Calculated properties

Compound; Symmetry; Functional; Result
La2Rh3Sn; R-3m; r2SCAN meta-GGA; "absorptive part of the interband relative permittivity at 3 eV 17; absorptive part of the interband relative permittivity at 5 eV 9.1"
Ru₃CoLa₄Si₄; P4̄m2, no. 115; r2SCAN meta-GGA; "absorptive part of the interband relative permittivity at 0.5 eV 26; absorptive part of the interband relative permittivity at 0.75 eV 27; absorptive part of the interband relative permittivity at 1 eV 26; absorptive part of the interband relative permittivity at 1.25 eV 24; absorptive part of the interband relative permittivity at 1.5 eV 17; absorptive part of the interband relative permittivity at 2 eV 17"
Ra2Au; Pnnm; r2SCAN meta-GGA; "absorptive part of the interband relative permittivity at 3 eV 1.5; absorptive part of the interband relative permittivity at 5 eV 3.1"
Pd₃Ag₃Te₈; R3̄m, no. 166; r2SCAN+rVV10; "absorptive part of the interband relative permittivity at 3 eV 7.1; absorptive part of the interband relative permittivity at 5 eV 6.0"
Pt₃PdTi₂; Cmmm, no. 65; r2SCAN meta-GGA; "absorptive part of the interband relative permittivity at 3 eV 25; absorptive part of the interband relative permittivity at 5 eV 8.5"
GaNb₂B; P6₃/mmc, no. 194; r2SCAN meta-GGA; "absorptive part of the interband relative permittivity at 3 eV 19; absorptive part of the interband relative permittivity at 5 eV 11"
Y2Ir2In; Immm; r2SCAN meta-GGA; "absorptive part of the interband relative permittivity at 3 eV 17; absorptive part of the interband relative permittivity at 5 eV 6.7"
NiSi₂P₃; Imm2, no. 44; r2SCAN meta-GGA; "absorptive part of the interband relative permittivity at 3 eV 20; absorptive part of the interband relative permittivity at 5 eV 9.0"